{"compound": "Pd2CuSn4", "space_group": "R-3m", "system": "at 2 GPa", "method": "GGA-PBEsol", "lowest optical phonon at the zone centre (negative if imaginary) [cm⁻¹]": 55.67}
{"compound": "SrFeRhP2", "space_group": "I-4m2", "method": "MACE-MPA-0 (machine-learned potential)", "lowest optical phonon at the zone centre (negative if imaginary) [cm⁻¹]": 102.6}
{"compound": "BaCuBiTe3", "space_group": "P2_1/m, no. 11", "method": "r2SCAN meta-GGA", "lowest optical phonon at the zone centre (negative if imaginary) [cm⁻¹]": 30.36, "mean lattice thermal conductivity at 300 K [W/(m K)]": 0.567, "mean lattice thermal conductivity at 300 K with a single isotope of each element [W/(m K)]": 0.567}
{"compound": "AlNb2GaSb2", "space_group": "P-4m2, no. 115", "method": "PET-OMat-S (machine-learned potential)", "lowest optical phonon at the zone centre (negative if imaginary) [cm⁻¹]": 91.71}
{"compound": "2H-tungsten(IV) selenide", "system": "[1-100]–[11-20] shear strain: +4.5%", "method": "rVV10", "lowest optical phonon at the zone centre (negative if imaginary) [cm⁻¹]": 20.14}
{"compound": "CaRhAl4Si2", "space_group": "P4/mmm", "method": "GGA-PBEsol", "lowest optical phonon at the zone centre (negative if imaginary) [cm⁻¹]": 101.0, "resistivity from phonons at 300 K (in the basal plane) [μΩ cm]": 21.31, "resistivity from phonons at 300 K (along c) [μΩ cm]": 47.14, "electron-phonon coupling constant λ": 0.262, "electrons' mean free path at 300 K [nm]": 12.09}
{"compound": "In3Se2SF3", "space_group": "R32", "method": "r2SCAN meta-GGA", "lowest optical phonon at the zone centre (negative if imaginary) [cm⁻¹]": -136.8, "mean electronic relative permittivity": 6.443, "long-wavelength refractive index (mean over directions)": 2.538}
{"compound": "Zn2SSe", "space_group": "I-42d", "system": "+1% biaxial strain in the (110) plane, other dimensions held", "method": "HSE06 hybrid DFT", "lowest optical phonon at the zone centre (negative if imaginary) [cm⁻¹]": 81.36}
{"compound": "Mg3Ga2O6", "space_group": "R3m, no. 160", "method": "GGA-PBEsol", "lowest optical phonon at the zone centre (negative if imaginary) [cm⁻¹]": 62.13, "mean electronic relative permittivity": 3.653, "mean lattice thermal conductivity at 300 K [W/(m K)]": 6.683, "lattice thermal conductivity across the c axis at 300 K [W/(m K)]": 7.992, "mean lattice thermal conductivity at 300 K with a single isotope of each element [W/(m K)]": 6.767, "long-wavelength refractive index (mean over directions)": 1.911}
{"compound": "PtSn3S8", "space_group": "R-3m, no. 166", "method": "PET-MAD-S 1.6 (machine-learned potential)", "lowest optical phonon at the zone centre (negative if imaginary) [cm⁻¹]": 71.18, "mean lattice thermal conductivity at 300 K [W/(m K)]": 8.497, "lattice thermal conductivity across the c axis at 300 K [W/(m K)]": 7.491, "lattice thermal conductivity along the c axis at 300 K [W/(m K)]": 10.51, "mean lattice thermal conductivity at 300 K with a single isotope of each element [W/(m K)]": 8.666}
{"compound": "ScAgCuCd", "space_group": "F-43m", "method": "GGA-PBEsol", "lowest optical phonon at the zone centre (negative if imaginary) [cm⁻¹]": 100.6}
{"compound": "MgZnSn2O6", "space_group": "R3, no. 146", "method": "HISS", "lowest optical phonon at the zone centre (negative if imaginary) [cm⁻¹]": 131.9}
{"compound": "CsKRb2Na4Te4", "space_group": "I4mm, no. 107", "method": "r2SCAN+D4", "lowest optical phonon at the zone centre (negative if imaginary) [cm⁻¹]": 45.32, "mean electronic relative permittivity": 3.888, "long-wavelength refractive index (mean over directions)": 1.972, "birefringence (extraordinary less ordinary index)": -0.016}
{"compound": "Hf8Pd", "space_group": "I4/mmm, no. 139", "method": "MACE-MPA-0 (machine-learned potential)", "lowest optical phonon at the zone centre (negative if imaginary) [cm⁻¹]": 21.59}
{"compound": "orthorhombic bismuth sulphide", "system": "-2.4% uniaxial strain parallel to [001]", "method": "PET-OMat-S+D3(BJ) (machine-learned potential)", "lowest optical phonon at the zone centre (negative if imaginary) [cm⁻¹]": 34.97}
{"compound": "Mg2Pd2Sn", "space_group": "Immm, no. 71", "method": "HSE06 hybrid DFT", "lowest optical phonon at the zone centre (negative if imaginary) [cm⁻¹]": 48.33}
{"compound": "ScTiO", "space_group": "P4/nmm", "method": "rVV10", "lowest optical phonon at the zone centre (negative if imaginary) [cm⁻¹]": 174.3}
{"compound": "Zn2Ge2P2SbAs", "space_group": "P1, no. 1", "method": "HSE06 hybrid DFT", "lowest optical phonon at the zone centre (negative if imaginary) [cm⁻¹]": 76.01}
{"compound": "PdIn2", "space_group": "Fm-3m", "method": "SevenNet-l3i5 (machine-learned potential)", "lowest optical phonon at the zone centre (negative if imaginary) [cm⁻¹]": 112.8}
{"compound": "ZnSb2S", "space_group": "R3m, no. 160", "method": "rVV10", "lowest optical phonon at the zone centre (negative if imaginary) [cm⁻¹]": 33.60}
{"compound": "Ca2MgPd2", "space_group": "Immm, no. 71", "system": "biaxial ε∥ = +2.4%, (001) plane", "method": "HSE06 hybrid DFT", "lowest optical phonon at the zone centre (negative if imaginary) [cm⁻¹]": 92.71}
{"compound": "Y2RuNiZn", "space_group": "Imm2, no. 44", "system": "biaxial ε∥ = +1%, (001) plane", "method": "GGA-PBEsol", "lowest optical phonon at the zone centre (negative if imaginary) [cm⁻¹]": 93.79}
{"compound": "In2Si2S3O3", "space_group": "P1", "system": "-2% uniaxial strain along [001]", "method": "PET-MAD-S 1.6 (machine-learned potential)", "lowest optical phonon at the zone centre (negative if imaginary) [cm⁻¹]": 61.23}
{"compound": "Al2AsSb", "space_group": "P-4m2, no. 115", "system": "biaxial ε∥ = -2.4%, (001) plane", "method": "HSE06 hybrid DFT", "lowest optical phonon at the zone centre (negative if imaginary) [cm⁻¹]": 82.31}
{"compound": "TiSiO4 (titanium orthosilicate)", "space_group": "Cmmm, no. 65", "method": "rigid-ion Morse (force field)", "lowest optical phonon at the zone centre (negative if imaginary) [cm⁻¹]": 38.71}
{"compound": "LiAgIn2S4", "space_group": "I-4, no. 82", "method": "r2SCAN+D3(BJ)-ATM", "lowest optical phonon at the zone centre (negative if imaginary) [cm⁻¹]": 51.01, "mean electronic relative permittivity": 5.428, "long-wavelength refractive index (mean over directions)": 2.330}
{"compound": "Ga3AlN3Sb", "space_group": "Cm, no. 8", "system": "(001) biaxial strain, ε∥ = +2.4%, ε⊥ = 0", "method": "PET-OMat-S (machine-learned potential)", "lowest optical phonon at the zone centre (negative if imaginary) [cm⁻¹]": 101.8}
{"compound": "MgCdZn2S4", "space_group": "P-42m, no. 111", "system": "(001) biaxial strain, ε∥ = +2%, ε⊥ = 0", "method": "PET-OMAD-S (machine-learned potential)", "lowest optical phonon at the zone centre (negative if imaginary) [cm⁻¹]": 71.39}
{"compound": "LuScGa4S8", "space_group": "C2/m", "method": "GGA-PBEsol", "lowest optical phonon at the zone centre (negative if imaginary) [cm⁻¹]": 46.06}
{"compound": "AuCd-type MoPt", "system": "(010) biaxial strain, ε∥ = -2.4%, ε⊥ = 0", "method": "MEAM (force field)", "lowest optical phonon at the zone centre (negative if imaginary) [cm⁻¹]": 89.05}
{"compound": "MoAlB4", "space_group": "P6/mmm", "system": "-1.6% uniaxial strain along [1-100]", "method": "r2SCAN meta-GGA", "lowest optical phonon at the zone centre (negative if imaginary) [cm⁻¹]": 138.4}
{"compound": "Ti4Pt4Sn3Si", "space_group": "Amm2, no. 38", "method": "GGA-PBEsol", "lowest optical phonon at the zone centre (negative if imaginary) [cm⁻¹]": 79.26}